Calculated properties

Within PBEsol+DMFT, the (100) surface of ThCr2Si2-type TbFe2Ge2 (I4/mmm) (7.9 Å film) is found to have a largest lasting magnetic moment of any d shell in the paramagnetic regime of 1.624 μB and a largest equal-time local magnetic moment of any d shell of 2.185 μB.
ZrWCoSi2 (I-4m2, tetragonal) was studied in PBEsol+DMFT, where its largest lasting magnetic moment of any d shell in the paramagnetic regime equals 0.619 μB and its largest equal-time local magnetic moment of any d shell equals 1.521 μB.
Within PBEsol+DMFT, PdV2Te6 (C2/m, monoclinic) is found to have a largest lasting magnetic moment of any d shell in the paramagnetic regime of 1.367 μB, a largest equal-time local magnetic moment of any d shell of 2.255 μB and a quasiparticle mass enhancement of 2.297.
Within PBEsol+DMFT, the (110) surface of MnFeS3 (P2_1/m, monoclinic) (thickness t = 11.2 Å) is found to have a largest lasting magnetic moment of any d shell in the paramagnetic regime of 3.534 μB and a largest equal-time local magnetic moment of any d shell of 3.708 μB.
Within PBEsol+DMFT, the (010) surface of FeTa2O6 (C2/m, monoclinic) (thickness t = 5.6 Å) is found to have a largest lasting magnetic moment of any d shell in the paramagnetic regime of 3.879 μB and a largest equal-time local magnetic moment of any d shell of 3.897 μB.
Within PBEsol+DMFT, a Pt substitutional on Al (next to 6 Al and 8 Ru) in Ru2Al3 (I4/mmm, tetragonal) (doped with 3.7% platinum) is found to have a largest lasting magnetic moment of any d shell in the paramagnetic regime of 0.050 μB and a largest equal-time local magnetic moment of any d shell of 1.398 μB.
A neutral H interstitial in Ba2Ti5O9 (P4/mmm) (32-atom cell) was studied in PBEsol+DMFT, where its largest lasting magnetic moment of any d shell in the paramagnetic regime equals 0.219 μB and its largest equal-time local magnetic moment of any d shell equals 1.442 μB.
LaRu2Al2B (P4/mmm, tetragonal) was studied in PBEsol+DMFT, where its largest lasting magnetic moment of any d shell in the paramagnetic regime equals 0.048 μB, its largest equal-time local magnetic moment of any d shell equals 1.443 μB and its quasiparticle mass enhancement equals 1.064.
An O substitutional on N (next to 6 Ta) in Ta2VN3 (P-6m2, hexagonal) (substitution level 1/12) was studied in PBEsol+DMFT, where its largest lasting magnetic moment of any d shell in the paramagnetic regime equals 0.075 μB and its largest equal-time local magnetic moment of any d shell equals 1.692 μB.
The (001) surface of Cr2ZrS4 (C2/m, monoclinic) (thickness t = 5.4 Å) was studied in PBEsol+DMFT, where its largest lasting magnetic moment of any d shell in the paramagnetic regime equals 2.691 μB and its largest equal-time local magnetic moment of any d shell equals 3.084 μB.
Within PBEsol+DMFT, a Cd substitutional on In in In2MnTeO8 (Cmmm, orthorhombic) (substitution level 1/4) is found to have a largest lasting magnetic moment of any d shell in the paramagnetic regime of 2.990 μB and a largest equal-time local magnetic moment of any d shell of 3.202 μB.
Within PBEsol+DMFT, ZrRuRh2 (P4/mmm, tetragonal) is found to have a largest lasting magnetic moment of any d shell in the paramagnetic regime of 0.243 μB, a largest equal-time local magnetic moment of any d shell of 1.563 μB and a quasiparticle mass enhancement of 1.197.
The (110) surface of ordered W0.5Mo0.5Al (P4mm, tetragonal) (thickness t = 4.6 Å) was studied in PBEsol+DMFT, where its largest lasting magnetic moment of any d shell in the paramagnetic regime equals 0.023 μB, its largest equal-time local magnetic moment of any d shell equals 1.740 μB and its quasiparticle mass enhancement equals 1.047.
Nb2Pt (C2/m, monoclinic) was studied in PBEsol+DMFT, where its largest lasting magnetic moment of any d shell in the paramagnetic regime equals 0.093 μB, its largest equal-time local magnetic moment of any d shell equals 1.731 μB and its quasiparticle mass enhancement equals 1.093.
Sn substituting for Fe in Co2FeSi (Fm-3m) (25% Sn) was studied in PBEsol+DMFT, where its largest lasting magnetic moment of any d shell in the paramagnetic regime equals 2.462 μB and its largest equal-time local magnetic moment of any d shell equals 2.675 μB.
A Ta substitutional on Nb (site 3 of 4) in Nb4V3C2N5 (Imm2, orthorhombic) (doped with 12.5% tantalum) was studied in PBEsol+DMFT (remark: doubtful: the run may have ended in a false, metastable or unconverged electronic or spin state), where its largest lasting magnetic moment of any d shell in the paramagnetic regime equals 1.799 μB and its largest equal-time local magnetic moment of any d shell equals 2.349 μB.
A neutral Fe-on-Co antisite defect in ZrFeCo4 (F-43m, cubic) (24-atom host supercell) was studied in PBEsol+DMFT, where its largest lasting magnetic moment of any d shell in the paramagnetic regime equals 2.627 μB and its largest equal-time local magnetic moment of any d shell equals 2.811 μB.
pyrite-type PdSe2 was studied in PBEsol+DMFT, where its largest lasting magnetic moment of any d shell in the paramagnetic regime equals 0.091 μB, its largest equal-time local magnetic moment of any d shell equals 0.894 μB and its quasiparticle mass enhancement equals 1.106.
Sc3NbO (Pm-3m, cubic) was studied in PBEsol+DMFT, where its largest lasting magnetic moment of any d shell in the paramagnetic regime equals 0.426 μB and its largest equal-time local magnetic moment of any d shell equals 1.878 μB.
A vanadium substitutional on Ta (site 2 of 2) in 6R-TaS2 (R3m, rhombohedral) (substitution level 1/8) was studied in PBEsol+DMFT, where its largest lasting magnetic moment of any d shell in the paramagnetic regime equals 1.237 μB and its largest equal-time local magnetic moment of any d shell equals 2.113 μB.
Within PBEsol+DMFT, an Ir substitutional on Co (next to 12 Co) in Co7Ni (Fm-3m, cubic) (doped with 3.57% iridium) is found to have a largest lasting magnetic moment of any d shell in the paramagnetic regime of 0.855 μB and a largest equal-time local magnetic moment of any d shell of 1.644 μB.
Within PBEsol+DMFT, Sr2ScRuO6 (R-3, rhombohedral) (remark: not the ground state) is found to have a largest lasting magnetic moment of any d shell in the paramagnetic regime of 2.351 μB and a largest equal-time local magnetic moment of any d shell of 2.664 μB.
Within PBEsol+DMFT, the (010) surface of CrRh5 (Cmmm, orthorhombic) (thickness t = 5.6 Å) is found to have a largest lasting magnetic moment of any d shell in the paramagnetic regime of 1.284 μB, a largest equal-time local magnetic moment of any d shell of 2.438 μB and a quasiparticle mass enhancement of 1.645.
Ba3Cr2O8 (R-3m, rhombohedral) was studied in PBEsol+DMFT, where its largest lasting magnetic moment of any d shell in the paramagnetic regime equals 0.900 μB and its largest equal-time local magnetic moment of any d shell equals 1.777 μB.